1. ScZrPd₂Zn₂ [P3̄m1]: DFT-r2SCAN bare plasma frequency ω_pl 4.21 eV, r.m.s. Fermi speed 4.22 ×10⁵ m/s, product of resistivity and mean free path 13.0 ×10⁻¹⁶ Ω m², lowest Drude plasma frequency 4.01 eV, maximum plasma frequency 4.31 eV, resistivity–mean free path product along the best axis 12.4 ×10⁻¹⁶ Ω m²
2. Fr₂RbLaF₆ [Fm3̄m]: DFT-r2SCAN volume per atom 25 Å³/atom